ZrNiCuZn (F-43m, no. 216), using the TiNiCuZn cell parameters | HSE06 | spin polarisation near the Fermi level -5.41 % | largest spin moment on one atom 0.191 μB
LaTi2InC (P4/mmm, no. 123) | HSE06 | spin polarisation near the Fermi level 47.33 % | largest spin moment on one atom 0.915 μB
CoPdCu2N (P4/mmm), -3% biaxial strain in the (001) plane | AM05 | spin polarisation near the Fermi level -63.75 % | largest spin moment on one atom 1.310 μB | mean in-plane stress, positive in tension -11.46 GPa
FeIr7 (Fm-3m, no. 225) | AM05 (remark: not the ground state) | spin polarisation near the Fermi level 26.00 % | largest spin moment on one atom 2.711 μB
ZrVCu (Imma, no. 74), using the ZrVIr cell parameters | SCAN | spin polarisation near the Fermi level -13.21 % | largest spin moment on one atom 1.710 μB
Cr5FeIr2N2 (I4/mmm, no. 139) | PBEsol | spin polarisation near the Fermi level 7.47 % | shear modulus (Hill average) 187.8 GPa | Young's modulus (Hill average) 460.5 GPa | highest zone-centre vibration of the computed cell 721.6 cm⁻¹ | Poisson's ratio (Hill average) 0.226 | longitudinal speed of sound in a polycrystal 6.830 km/s
Y3Co2Ga (P4/mmm, no. 123) | r2SCAN (remark: doubtful) | spin polarisation near the Fermi level -4.88 %
Ag3PdNi (P2/m, no. 10), under 16 GPa | HSE06 (remark: doubtful) | spin polarisation near the Fermi level -8.30 % | largest spin moment on one atom 1.004 μB
CoNi7 (Fm-3m, no. 225) | r2SCAN | spin polarisation near the Fermi level -75.61 % | largest spin moment on one atom 1.965 μB
Pt7Ni2 (P-31m, no. 162), under 5 GPa | vdW-DF-cx (remark: doubtful) | spin polarisation near the Fermi level -38.92 %
Ta2NbVS8 (Pmm2, no. 25) | r2SCAN+rVV10 (remark: doubtful) | spin polarisation near the Fermi level -33.82 %
Na2TiCrS4 (P2/m, no. 10), using the Na2TiCrSe4 cell parameters | WC | spin polarisation near the Fermi level 99.77 % | largest spin moment on one atom 3.360 μB
Au2CrO2 (P-3m1, no. 164) | PBEsol | spin polarisation near the Fermi level 85.71 % | largest spin moment on one atom 2.277 μB
BaIrPdO6 (P312, no. 149) | PBEsol | spin polarisation near the Fermi level 2.52 % | shear modulus (Hill average) 33.55 GPa | Young's modulus (Hill average) 89.88 GPa | elastic constant C11 173.2 GPa | elastic constant C12 97.25 GPa | elastic constant C13 63.52 GPa
FeHfF6 (R-3m) | r2SCAN (remark: doubtful: the run may have ended in a false, metastable or unconverged electronic or spin state) | spin polarisation near the Fermi level -100 %
CoPd7 (Fm-3m, no. 225) | HSE06 | spin polarisation near the Fermi level -67.28 % | shear modulus (Hill average) 61.45 GPa | Young's modulus (Hill average) 164.4 GPa | elastic constant C11 220.4 GPa | elastic constant C12 142.5 GPa | elastic constant C44 83.41 GPa
MoNi4 (R-3m) | AM05 | spin polarisation near the Fermi level -54.56 % | largest spin moment on one atom 0.532 μB
Re3Se4Te2 (P-3m1, no. 164) | vdW-DF2 (remark: doubtful) | spin polarisation near the Fermi level 61.52 % | largest spin moment on one atom 1.005 μB
Ti2Cu3Ga (P4/mmm, no. 123) | revTPSS | spin polarisation near the Fermi level 5.14 % | largest spin moment on one atom 0.466 μB
MnPdNi4 (F-43m) | vdW-DF-cx (remark: doubtful) | spin polarisation near the Fermi level -23.70 %
CePdGa6 (P4/mmm, no. 123) | r2SCAN | spin polarisation near the Fermi level 29.78 % | largest spin moment on one atom 1.004 μB
VFeSb (P63/mmc, no. 194), +1.5% strain applied along the [1-100] axis | optB86b-vdW (remark: doubtful) | spin polarisation near the Fermi level 8.07 % | largest spin moment on one atom 0.213 μB
MnCoPtAu (Pmmm) | OFR2 (remark: not the ground state; doubtful: the run may have ended in a false, metastable or unconverged electronic or spin state) | spin polarisation near the Fermi level -54.83 %
ZnVF6 (P312) | r2SCAN | spin polarisation near the Fermi level 100 % | largest spin moment on one atom 0.875 μB
Ti5Co (P4/mmm, no. 123) | r2SCAN | spin polarisation near the Fermi level 1.20 % | largest spin moment on one atom 1.208 μB
NiPt3 (Pm-3m, no. 221), using the TaPt3 cell parameters | r2SCAN-L (remark: doubtful) | spin polarisation near the Fermi level -44.97 %
VF2Cl2 (P2/c, no. 13), under 4.5 GPa | rVV10 | spin polarisation near the Fermi level 100 % | largest spin moment on one atom 0.868 μB
Ti3Rh (Fm-3m, no. 225) | r2SCAN (remark: not the ground state) | spin polarisation near the Fermi level -55.94 %
CaCo3SnGe (P-6m2, no. 187), using the CaRh3SnGe cell parameters | PBEsol (remark: doubtful) | spin polarisation near the Fermi level -42.43 %
Ba2CoSbO6 (Fm-3m) | r2SCAN (remark: not the ground state) | spin polarisation near the Fermi level -99.99 % | largest spin moment on one atom 3.009 μB
TiO3 (R-3m) | r2SCAN | spin polarisation near the Fermi level -99.96 %
Sr2CoAuP2 (P-6m2) | WC (remark: doubtful) | spin polarisation near the Fermi level -58.79 % | largest spin moment on one atom 0.989 μB